compound, functional, remark, Fermi surface area summed over both spins [Å⁻²], mean Fermi velocity [×10⁵ m/s], density of states at the Fermi level [states/(eV atom)]
B19 IrW, RPBE, not checked against measurements, 39.6, 6.43, 0.644